First-principles data

* rhombohedral Ga3AlSb4 (space group R3m), Vac_Ga× (site 1 of 3), 32-atom cell, from the pure elements: PET-OMat-S (machine-learned potential) formation enthalpy 2.0 eV
* trigonal ZrMoS3Te (space group P3m1), Zr_Mo×, 24-atom cell, from the pure elements: LDA (remark: doubtful: it includes the strain energy of another functional's geometry) formation enthalpy -1.9 eV
* Ti6GaAl5 (space group C2/m), neutral Ga-on-Al antisite (site 1 of 3), 36-atom cell, from the pure elements: r2SCAN (remark: doubtful: it includes the strain energy of another functional's geometry) formation enthalpy -0.2 eV
* monoclinic AgFeMo2O8 (space group P2), Cu_i×, 24-atom cell, from the pure elements: PBE (remark: not the ground state) formation enthalpy 1.1 eV
* rhombohedral InAlAsSb (space group R3m), H_i×, 28-atom cell, from the pure elements: r2SCAN (remark: doubtful: it includes the strain energy of another functional's geometry) formation enthalpy 0.7 eV
* HPbOBr (space group Pnma), neutral Pb vacancy, 32-atom cell, from the pure elements: PBEsol formation enthalpy 4.4 eV
* monoclinic Sn2PtS3Se3 (space group Cm), Se_S× (site 2 of 3), 36-atom cell, from the pure elements: SevenNet-l3i5 (machine-learned potential) (remark: doubtful: it includes the strain energy of another functional's geometry) formation enthalpy 0.1 eV
* Ga3P2As (space group P3m1), neutral As-on-P antisite (site 1 of 2), 24-atom cell, from the pure elements: r2SCAN formation enthalpy 0.1 eV
* BaSrTi2O6 (space group R3m), neutral Ti vacancy (site 1 of 2), 30-atom cell, from the pure elements: PBE (remark: doubtful: it includes the strain energy of another functional's geometry) formation enthalpy 14.7 eV
* orthorhombic NiCu3Al4 (space group Pmmm), Vac_Cu× (8-fold site), 32-atom cell, from the pure elements: r2SCAN (remark: doubtful: it includes the strain energy of another functional's geometry) formation enthalpy 0.2 eV
* rhombohedral Hf2Ti3CN4 (space group R3m), N_C×, 40-atom cell, from the pure elements: PBEsol formation enthalpy -2.0 eV
* trigonal Ga6Al2P7As (space group P3m1), Vac_Ga× (site 5 of 6), 48-atom cell, from the pure elements: LDA (remark: doubtful: it includes the strain energy of another functional's geometry) formation enthalpy 4.2 eV
* rhombohedral InGaZnO4 (IGZO) (space group R3m), Vac_O× (next to 1 Ga), under +0.8% of biaxial strain in the (0001) plane (on the ordered crystal's own axes), 28-atom cell, from the pure elements: MACE-MPA-0 (machine-learned potential) formation enthalpy 4.6 eV
* monoclinic CdSbS2Br (space group C2/m), Vac_Br×, 30-atom cell, from the pure elements: PBEsol formation enthalpy 2.6 eV
* monoclinic Mg4SnSi3N8 (space group C2), Mg_Si× (site 2 of 2), 32-atom cell, from the pure elements: PBE formation enthalpy 4.9 eV
* Sn3GeO8 (space group Pmmm), neutral O vacancy (site 3 of 4), 24-atom cell, from the pure elements: r2SCAN formation enthalpy 4.6 eV
* monoclinic YScSi2O7 (space group C2), Vac_O× (site 2 of 4), 33-atom cell, from the pure elements: LDA (remark: doubtful: it includes the strain energy of another functional's geometry) formation enthalpy 6.6 eV
* orthorhombic W2SSe3 (space group Pmn21), Vac_W× (next to 3 S and 3 Se), 24-atom cell, from the pure elements: rev-vdW-DF2 formation enthalpy 4.9 eV
* monoclinic AgInI4 (space group P2/m), H_i×, 24-atom cell, from the pure elements: PBE+D3(BJ) formation enthalpy 1.0 eV
* rhombohedral InGa2AlO6 (space group R3), Al_In×, 40-atom cell, from the pure elements: PBEsol formation enthalpy -3.4 eV
* cubic PbGe (space group F-43m), Vac_Ge×, 32-atom cell, Pb-rich: PET-MAD-S 1.6 (machine-learned potential) formation enthalpy 1.0 eV
* monoclinic BiSb3SeTe5 (space group Cm), Se_Te× (site 4 of 5), 30-atom cell, from the pure elements: r²SCAN+rVV10 (remark: doubtful: it includes the strain energy of another functional's geometry) formation enthalpy -0.1 eV
* hexagonal WMoS4 (space group P-6m2), W_S× (next to 3 Mo), 24-atom cell, from the pure elements: MACE-MPA-0 (machine-learned potential) (remark: doubtful: it includes the strain energy of another functional's geometry) formation enthalpy 5.3 eV
* cubic B4SbP3 (space group P-43m), Vac_B×, 32-atom cell, from the pure elements: PBE+D3 (remark: doubtful: it includes the strain energy of another functional's geometry) formation enthalpy 1.7 eV